Task: estimate the r2SCAN + SOC result for electrons in CdZnO2 [Pna21] (remark: The undoped crystal's own electrons and holes change the coefficient by 10 μV/K or more up to 10¹⁸ per cm³ at 600 K and up to 10¹⁸ at 900 K, and the second set's often at heavier doping and lower temperature too. Those values hang on the gap, and on giving electrons and holes the same relaxation time. r2SCAN usually makes a gap too narrow. HSE06 gives these bands a gap of 1.59 eV).
Answer: Seebeck coefficient at 300 K (doping 1e+18 per cm³) -222 μV/K, Seebeck coefficient at 300 K (doping 1e+19 per cm³) -80 μV/K and Seebeck coefficient at 300 K (doping 1e+20 per cm³) -26 μV/K

Task: estimate the HSE06 + SOC result for conduction-band electrons in tetragonal Ag₅PO₄Se [P4/nmm, No. 129].
Answer: Seebeck coefficient at 300 K (doping 1e+18 per cm³) -346 μV/K, Seebeck coefficient at 300 K (doping 1e+19 per cm³) -163 μV/K and Seebeck coefficient at 300 K (doping 1e+20 per cm³) -48 μV/K

Q: What does r2SCAN + SOC give for conduction-band electrons in monoclinic ordered Bi₂Te₂.₅Se₀.₅ [C2/m, No. 12] (remark: The undoped crystal's own electrons and holes change the coefficient by 10 μV/K or more up to 10²⁰ per cm³ at 300 K, up to 10²⁰ at 600 K and up to 10²¹ at 900 K, and the second set's often at heavier doping and lower temperature too. Those values hang on the overlap, and on giving electrons and holes the same relaxation time. r2SCAN can close a real gap. HSE06 gives these bands no gap)?
A: The Seebeck coefficient at 300 K (doping 1e+18 per cm³) is -15 μV/K, the Seebeck coefficient at 300 K (doping 1e+19 per cm³) is -16 μV/K, the Seebeck coefficient at 300 K (doping 1e+20 per cm³) is -19 μV/K and the Seebeck coefficient at 300 K (doping 1e+21 per cm³) is -29 μV/K.

Q: What does HSE06 + SOC give for p-type conduction in monoclinic Mo₂ZrO₈ [C2/m, No. 12]?
A: The Seebeck coefficient at 300 K (doping 1e+18 per cm³) is 669 μV/K, the Seebeck coefficient at 300 K (doping 1e+19 per cm³) is 471 μV/K, the Seebeck coefficient at 300 K (doping 1e+20 per cm³) is 278 μV/K and the Seebeck coefficient at 300 K (doping 1e+21 per cm³) is 115 μV/K.

Task: estimate the HSE06 + SOC result for conduction-band electrons in tetragonal Ga₂TeS₄ [I4/m, No. 87].
Answer: Seebeck coefficient at 300 K (doping 1e+18 per cm³) -549 μV/K, Seebeck coefficient at 300 K (doping 1e+19 per cm³) -353 μV/K, Seebeck coefficient at 300 K (doping 1e+20 per cm³) -179 μV/K and Seebeck coefficient at 300 K (doping 1e+21 per cm³) -66 μV/K

Task: estimate the HSE06 + SOC result for p-type conduction in rhombohedral IrScF₆ [R3̄, No. 148] (remark: The holes are so heavy that they may hop rather than move in bands, which the calculation assumes).
Answer: Seebeck coefficient at 300 K (doping 1e+18 per cm³) 750 μV/K, Seebeck coefficient at 300 K (doping 1e+19 per cm³) 552 μV/K, Seebeck coefficient at 300 K (doping 1e+20 per cm³) 356 μV/K and Seebeck coefficient at 300 K (doping 1e+21 per cm³) 176 μV/K

Q: What does HSE06 + SOC give for p-type conduction in monoclinic AgScS₂O₈ [C2/m, No. 12]?
A: The Seebeck coefficient at 300 K (doping 1e+18 per cm³) is 732 μV/K, the Seebeck coefficient at 300 K (doping 1e+19 per cm³) is 534 μV/K, the Seebeck coefficient at 300 K (doping 1e+20 per cm³) is 337 μV/K and the Seebeck coefficient at 300 K (doping 1e+21 per cm³) is 144 μV/K.

Task: estimate the HSE06 + SOC result for p-type conduction in monoclinic GaBa₂SbO [P2₁/m, No. 11].
Answer: Seebeck coefficient at 300 K (doping 1e+18 per cm³) 510 μV/K, Seebeck coefficient at 300 K (doping 1e+19 per cm³) 314 μV/K, Seebeck coefficient at 300 K (doping 1e+20 per cm³) 133 μV/K and Seebeck coefficient at 300 K (doping 1e+21 per cm³) 24 μV/K

Task: estimate the r2SCAN + SOC result for p-type conduction in tetragonal WO₃ [P4/nmm, No. 129] (remark: The undoped crystal's own electrons and holes change the coefficient by 10 μV/K or more up to 10¹⁸ per cm³ at 600 K and up to 10¹⁹ at 900 K, and the second set's often at heavier doping and lower temperature too. Those values, of which some even have their sign reversed, hang on the gap, and on giving electrons and holes the same relaxation time. r2SCAN usually makes a gap too narrow. HSE06 gives these bands a gap of 1.70 eV).
Answer: Seebeck coefficient at 300 K (doping 1e+18 per cm³) 660 μV/K, Seebeck coefficient at 300 K (doping 1e+19 per cm³) 462 μV/K, Seebeck coefficient at 300 K (doping 1e+20 per cm³) 263 μV/K and Seebeck coefficient at 300 K (doping 1e+21 per cm³) 78 μV/K

Task: estimate the HSE06 + SOC result for conduction-band electrons in monoclinic C₂H₆Ag₂N₁₂ [C2/c, No. 15] (remark: The electrons are so heavy that they may hop rather than move in bands, which the calculation assumes).
Answer: Seebeck coefficient at 300 K (doping 1e+18 per cm³) -749 μV/K, Seebeck coefficient at 300 K (doping 1e+19 per cm³) -550 μV/K, Seebeck coefficient at 300 K (doping 1e+20 per cm³) -351 μV/K and Seebeck coefficient at 300 K (doping 1e+21 per cm³) -145 μV/K

Q: What does HSE06 + SOC give for conduction-band electrons in orthorhombic CoTiAs [Pnma, No. 62]?
A: The Seebeck coefficient at 300 K (doping 1e+18 per cm³) is -11 μV/K, the Seebeck coefficient at 300 K (doping 1e+19 per cm³) is -12 μV/K, the Seebeck coefficient at 300 K (doping 1e+20 per cm³) is -19 μV/K and the Seebeck coefficient at 300 K (doping 1e+21 per cm³) is -30 μV/K.

Task: estimate the HSE06 + SOC result for conduction-band electrons in monoclinic SnHgAg₂Te₂Se₂ [C2, No. 5].
Answer: Seebeck coefficient at 300 K (doping 1e+18 per cm³) -166 μV/K and Seebeck coefficient at 300 K (doping 1e+19 per cm³) -52 μV/K

Task: estimate the HSE06 + SOC result for electrons in CaCuAsO4 [Imma].
Answer: Seebeck coefficient at 300 K (doping 1e+18 per cm³) -447 μV/K, Seebeck coefficient at 300 K (doping 1e+19 per cm³) -253 μV/K, Seebeck coefficient at 300 K (doping 1e+20 per cm³) -92 μV/K and Seebeck coefficient at 300 K (doping 1e+21 per cm³) -21 μV/K

Task: estimate the r2SCAN + SOC result for p-type conduction in tetragonal Ti₃Ba₄O₁₀ [I4/mmm, No. 139].
Answer: Seebeck coefficient at 300 K (doping 1e+18 per cm³) 660 μV/K, Seebeck coefficient at 300 K (doping 1e+19 per cm³) 464 μV/K, Seebeck coefficient at 300 K (doping 1e+20 per cm³) 282 μV/K and Seebeck coefficient at 300 K (doping 1e+21 per cm³) 154 μV/K

Task: estimate the r2SCAN + SOC result for conduction-band electrons in tetragonal GaCd₂AgTe₄ [I4̄2m, No. 121].
Answer: Seebeck coefficient at 300 K (doping 1e+18 per cm³) -189 μV/K and Seebeck coefficient at 300 K (doping 1e+19 per cm³) -62 μV/K

Task: estimate the r2SCAN + SOC result for p-type conduction in orthorhombic Ga₂Se₃ (remark: The undoped crystal's own electrons and holes change the coefficient by 10 μV/K or more up to 10¹⁸ per cm³ at 900 K, and the second set's often at heavier doping and lower temperature too. Those values hang on the gap, and on giving electrons and holes the same relaxation time. r2SCAN usually makes a gap too narrow. HSE06 gives these bands a gap of 1.61 eV).
Answer: Seebeck coefficient at 300 K (doping 1e+18 per cm³) 548 μV/K, Seebeck coefficient at 300 K (doping 1e+19 per cm³) 352 μV/K, Seebeck coefficient at 300 K (doping 1e+20 per cm³) 169 μV/K and Seebeck coefficient at 300 K (doping 1e+21 per cm³) 39 μV/K

Q: What does r2SCAN + SOC give for conduction-band electrons in monoclinic LaAs₂P₃ [P2₁/m, No. 11] (remark: The undoped crystal's own electrons and holes change the coefficient by 10 μV/K or more up to 10²⁰ per cm³ at 300 K, up to 10²⁰ at 600 K and up to 10²⁰ at 900 K, and the second set's often at heavier doping and lower temperature too. Those values, of which some even have their sign reversed, hang on the overlap, and on giving electrons and holes the same relaxation time. r2SCAN can close a real gap. HSE06 gives these bands a gap of 0.09 eV)?
A: The Seebeck coefficient at 300 K (doping 1e+18 per cm³) is 3 μV/K, the Seebeck coefficient at 300 K (doping 1e+19 per cm³) is -7 μV/K, the Seebeck coefficient at 300 K (doping 1e+20 per cm³) is -67 μV/K and the Seebeck coefficient at 300 K (doping 1e+21 per cm³) is -29 μV/K.

Q: What does r2SCAN + SOC give for p-type conduction in rock-salt YAs [Fm3̄m, No. 225] (remark: The undoped crystal's own electrons and holes change the coefficient by 10 μV/K or more up to 10²⁰ per cm³ at 300 K, up to 10²⁰ at 600 K and up to 10²¹ at 900 K, and the second set's often at heavier doping and lower temperature too. Those values, of which some even have their sign reversed, hang on the overlap, and on giving electrons and holes the same relaxation time. r2SCAN can close a real gap. HSE06 gives these bands no gap)?
A: The Seebeck coefficient at 300 K (doping 1e+18 per cm³) is -10 μV/K, the Seebeck coefficient at 300 K (doping 1e+19 per cm³) is -10 μV/K, the Seebeck coefficient at 300 K (doping 1e+20 per cm³) is -8 μV/K and the Seebeck coefficient at 300 K (doping 1e+21 per cm³) is 18 μV/K.

Task: estimate the r2SCAN + SOC result for p-type conduction in orthorhombic InYO₃.
Answer: Seebeck coefficient at 300 K (doping 1e+18 per cm³) 544 μV/K, Seebeck coefficient at 300 K (doping 1e+19 per cm³) 348 μV/K, Seebeck coefficient at 300 K (doping 1e+20 per cm³) 168 μV/K and Seebeck coefficient at 300 K (doping 1e+21 per cm³) 84 μV/K

Q: What does HSE06 + SOC give for p-type conduction in rhombohedral Sc₂SiS [R3̄m, No. 166]?
A: The Seebeck coefficient at 300 K (doping 1e+18 per cm³) is -4 μV/K, the Seebeck coefficient at 300 K (doping 1e+19 per cm³) is -4 μV/K, the Seebeck coefficient at 300 K (doping 1e+20 per cm³) is -4 μV/K and the Seebeck coefficient at 300 K (doping 1e+21 per cm³) is -2 μV/K.

Q: What does HSE06 + SOC give for electrons in LaInTeO6 [P312]?
A: The Seebeck coefficient at 300 K (doping 1e+18 per cm³) is -398 μV/K, the Seebeck coefficient at 300 K (doping 1e+19 per cm³) is -208 μV/K and the Seebeck coefficient at 300 K (doping 1e+20 per cm³) is -66 μV/K.

Task: estimate the HSE06 + SOC result for p-type conduction in orthorhombic ordered Mg₀.₇₅Hg₀.₂₅S [Pmn2₁, No. 31].
Answer: Seebeck coefficient at 300 K (doping 1e+18 per cm³) 605 μV/K, Seebeck coefficient at 300 K (doping 1e+19 per cm³) 409 μV/K, Seebeck coefficient at 300 K (doping 1e+20 per cm³) 229 μV/K and Seebeck coefficient at 300 K (doping 1e+21 per cm³) 101 μV/K

Task: estimate the HSE06 + SOC result for electrons in defect chalcopyrite CdAl2S4 [I-4].
Answer: Seebeck coefficient at 300 K (doping 1e+18 per cm³) -331 μV/K, Seebeck coefficient at 300 K (doping 1e+19 per cm³) -150 μV/K and Seebeck coefficient at 300 K (doping 1e+20 per cm³) -41 μV/K

Q: What does HSE06 + SOC give for electrons in SrCaSn2O6 [Pmn21]?
A: The Seebeck coefficient at 300 K (doping 1e+18 per cm³) is -364 μV/K, the Seebeck coefficient at 300 K (doping 1e+19 per cm³) is -178 μV/K and the Seebeck coefficient at 300 K (doping 1e+20 per cm³) is -52 μV/K.

Task: estimate the r2SCAN + SOC result for conduction-band electrons in orthorhombic Hg₂GeO₄ [Fddd, No. 70].
Answer: Seebeck coefficient at 300 K (doping 1e+18 per cm³) -399 μV/K, Seebeck coefficient at 300 K (doping 1e+19 per cm³) -208 μV/K and Seebeck coefficient at 300 K (doping 1e+20 per cm³) -65 μV/K

Task: estimate the HSE06 + SOC result for holes in Rb2SnO2 [P212121].
Answer: Seebeck coefficient at 300 K (doping 1e+18 per cm³) 555 μV/K, Seebeck coefficient at 300 K (doping 1e+19 per cm³) 358 μV/K, Seebeck coefficient at 300 K (doping 1e+20 per cm³) 173 μV/K and Seebeck coefficient at 300 K (doping 1e+21 per cm³) 50 μV/K

Task: estimate the HSE06 + SOC result for p-type conduction in vacancy-ordered double perovskite SnRb₂Br₆.
Answer: Seebeck coefficient at 300 K (doping 1e+18 per cm³) 596 μV/K, Seebeck coefficient at 300 K (doping 1e+19 per cm³) 400 μV/K, Seebeck coefficient at 300 K (doping 1e+20 per cm³) 217 μV/K and Seebeck coefficient at 300 K (doping 1e+21 per cm³) 96 μV/K

Task: estimate the r2SCAN + SOC result for p-type conduction in γ′-GaSe.
Answer: Seebeck coefficient at 300 K (doping 1e+18 per cm³) 426 μV/K, Seebeck coefficient at 300 K (doping 1e+19 per cm³) 234 μV/K, Seebeck coefficient at 300 K (doping 1e+20 per cm³) 82 μV/K and Seebeck coefficient at 300 K (doping 1e+21 per cm³) 20 μV/K

Q: What does HSE06 + SOC give for p-type conduction in monoclinic TaInSrO₅ [C2/c, No. 15]?
A: The Seebeck coefficient at 300 K (doping 1e+18 per cm³) is 688 μV/K, the Seebeck coefficient at 300 K (doping 1e+19 per cm³) is 490 μV/K, the Seebeck coefficient at 300 K (doping 1e+20 per cm³) is 294 μV/K and the Seebeck coefficient at 300 K (doping 1e+21 per cm³) is 114 μV/K.

Task: estimate the HSE06 + SOC result for p-type conduction in monoclinic CdMg₅S₆ [C2/m, No. 12].
Answer: Seebeck coefficient at 300 K (doping 1e+18 per cm³) 472 μV/K, Seebeck coefficient at 300 K (doping 1e+19 per cm³) 279 μV/K, Seebeck coefficient at 300 K (doping 1e+20 per cm³) 122 μV/K and Seebeck coefficient at 300 K (doping 1e+21 per cm³) 95 μV/K

Q: What does HSE06 + SOC give for conduction-band electrons in tetragonal Li₂TeO₄ [P4₁22, No. 91]?
A: The Seebeck coefficient at 300 K (doping 1e+18 per cm³) is -429 μV/K, the Seebeck coefficient at 300 K (doping 1e+19 per cm³) is -237 μV/K, the Seebeck coefficient at 300 K (doping 1e+20 per cm³) is -82 μV/K and the Seebeck coefficient at 300 K (doping 1e+21 per cm³) is -20 μV/K.

Q: What does HSE06 + SOC give for p-type conduction in orthorhombic AgTlS [Pnma, No. 62]?
A: The Seebeck coefficient at 300 K (doping 1e+18 per cm³) is 487 μV/K, the Seebeck coefficient at 300 K (doping 1e+19 per cm³) is 291 μV/K, the Seebeck coefficient at 300 K (doping 1e+20 per cm³) is 119 μV/K and the Seebeck coefficient at 300 K (doping 1e+21 per cm³) is 42 μV/K.